Ni5Ti3 (space group Amm2)
functional: r2SCAN
density of states within about 0.4 eV of the Fermi energy: 0.826 states/eV per atom

ScYO4 (space group Cm), (0 1 0) surface, film thickness 5.3 Å
functional: MACE-MPA-0 (machine-learned potential)
surface energy σ: 1.2 J/m²